Formula; Space group; Theory; C46 [GPa]
Bi₂RuO₆; C2/m; DFT (r2SCAN); -6.3